1. Cu2Pt9W (P4/mmm), Fe replacing Cu, on 1 of 8 sublattice sites: r²SCAN lattice constant a 3.899 Å, lattice constant c 11.63 Å, mean distance from the doped site to its 12 nearest neighbours 2.752 Å, change in volume per atom 0.152 %
2. Sn4InCu3Sr2 (P-4m2), Li replacing Cu (5-fold site), on 1 of 12 sublattice sites: r²SCAN lattice constant a 4.510 Å, lattice constant c 11.64 Å, mean distance from the doped site to its 5 nearest neighbours 2.745 Å, change in volume per atom 0.558 %